AM05 run on Zn3CdGe2Pb2As8 (space group C2, no. 5) (remark: doubtful: it includes the strain energy of another functional's geometry) finished: mixing enthalpy with respect to I-42m Zn2GePbAs4 and I-42m Cd2GePbAs4 = 3.454 meV per atom
DFT-r2SCAN run on RbLi2YCl6 (11-20) surface (space group R-3, no. 148), 13.0-Å-thick slab finished: surface energy per unit area = 0.25 J m-2
DFT-HSE06 run on BaSr, (10-10) thin film, ~11 Å thick finished: computed bandgap energy = 0.00 eV
DFT-HSE06 run on Ti2GaC MAX phase, N_C defect, 1-in-8 replacement finished: substitution energy = -1.87 eV
HSE06+D3(BJ) run on TiMo3Se6Te2 (space group Imm2, no. 44), As_Se defect (next to 3 Mo), 1-in-12 replacement finished: electronic DOS in a window of about ±0.4 eV centered on the Fermi energy = 0.387 states/eV per atom
DFT-r2SCAN run on USbBi (space group P4/nmm, no. 129) finished: electronic DOS in a window of about ±0.4 eV centered on the Fermi energy = 0.971 states/eV per atom, largest on-site spin moment = 2.251 μB
HISS run on CuSiAsS (space group R3m), (11-20) surface, 9.4 Å film finished: computed bandgap energy = 1.24 eV
PBE0 run on Sb4Se3 (space group R-3m), neutral Se vacancy (3-fold site), 28-atom cell (remark: doubtful) finished: computed widest DOS gap near the Fermi level EF = 0.713 eV, computed energy of the lowest unoccupied state relative to the highest occupied state = 0.713 eV
DFT-PBEsol run on MgSn5Te6 (space group C2/m, no. 12) (remark: doubtful: the gap is so narrow that the bands may be inverted) finished: effective mass of electrons = 0.21 m₀
r2SCAN+rVV10 run on SrNiH6 (space group R-3m, no. 166) finished: formation enthalpy = -0.34 eV/atom
DFT-PBEsol run on AuCu2In4 (100) surface (space group C2/m, no. 12), 3.6-Å-thick slab finished: computed bandgap energy = 0.00 eV
r2SCAN+D3(BJ) run on Zr4S3OH4Br4 (space group R3m, no. 160) finished: effective mass of electrons = 1.70 m₀